| crystal | space group | system | theory | remark | a_iso(²⁷Al) [MHz] | ²⁷Al anisotropic hyperfine constant b (A∥ = a + 2b) [MHz] |
|---|---|---|---|---|---|---|
| wurtzite AlN | P63mc | Be on Al's site next to Sc on Al's site, charge 0, spin 1/2, about C1 symmetry, nucleus: Al with 4 N at 1.87 to 1.90 Å, 1.88 Å from the atom with the most spin, the higher in isotropic coupling's size of 2 such | PBEsol on HSE06 geometries | the isotropic part lacks core polarization | -21.9 | 0.76 |
| α-Al2O3 | R-3c | La on Al's site next to La on Al's site, charge +1, spin 1/2, about C1 symmetry, nucleus: Al with 6 O at 1.81 to 1.97 Å, 1.97 Å from the atom with the most spin | HSE06 hybrid DFT | the isotropic part lacks core polarization | -9.13 | 2.20 |